{"compound": "Au2Ge4Y3(010) slab", "space_group": "C2/m", "system": "8.7 Å thick", "method": "PBEsol", "surface energy γ [J/m2]": 1.15}
{"compound": "Co4Fe5", "space_group": "I4/mmm", "method": "EAM (force field)", "C44 [GPa]": 128.0, "Poisson's ratio (Voigt–Reuss–Hill average)": 0.333, "isotropic aggregate VP [km s⁻¹]": 5.779, "transverse sound velocity vt of the polycrystalline aggregate [km s⁻¹]": 2.890, "Debye temperature (elastic) [K]": 429.0}
{"compound": "Br4NaTl3", "space_group": "Cmmm", "method": "WC", "ΔEf [eV atom⁻¹]": -1.05}
{"compound": "AsSr(11-20) slab", "space_group": "P-6m2", "system": "14.4 Å thick", "method": "HLE17", "electron affinity (EA) [eV]": 2.93}
{"compound": "Zr8Cu2GaPd", "space_group": "P422", "method": "SG4", "volume per atom [Å³ per atom]": 19.1}
{"compound": "Ag6Ga8In", "space_group": "R-3", "system": "neutral gallium on the silver site, 30-atom host supercell, chemical potentials taken from the elemental phases", "method": "r²SCAN+rVV10", "remark": "doubtful: it includes the strain energy of another functional's geometry", "defect formation energy [eV]": 0.29}
{"compound": "CuFe2InSe4", "space_group": "I-42m", "system": "mercury-for-indium substitution, 1/4 substitution", "method": "r²SCAN", "lattice parameter a [angstrom]": 5.674, "cell length c [angstrom]": 11.63, "average nearest-neighbor distance at the 4-coordinate dopant site [angstrom]": 2.659, "ΔV/V (per-atom volumes) [%]": -0.296}
{"compound": "Ge2Ir3Sc3Si", "space_group": "P31m", "system": "neutral germanium vacancy defect, supercell of 27 atoms", "method": "rMS-RPBEl", "density of states within about 0.4 eV of the Fermi energy [states/eV per atom]": 0.458}